At the HSE level, the (11-20) surface of SrTiO3 (R-3) (8.0 Å film) shows a surface energy per unit area of 0.58 J m⁻².